We ran BLYP on VCo (Pm-3m) and found that its density of states within about 0.2 eV of the Fermi level is 1.038 states/eV per atom, its mean Fermi velocity is 2.602 10⁵ m/s, its spin polarisation near the Fermi level is 74.38 % and its largest spin moment on one atom is 1.223 μB.
We ran DFT-LDA on NiLi7 (Fm-3m) (on the lattice of NiAg7) and found that its density of states within about 0.2 eV of the Fermi level is 0.435 states/eV per atom and its largest spin moment on one atom is 0.000 μB.